Computed values

Calculations on Ge4 S1 Se1 Sn4 Te6 in Pm with revPBE0 (remark: doubtful: it includes the strain energy of another functional's geometry) yield a mixing energy relative to Sn$_2$Ge$_2$STe$_3$ and Sn$_2$Ge$_2$SeTe$_3$ in the R3m structure of -0.832 meV per atom.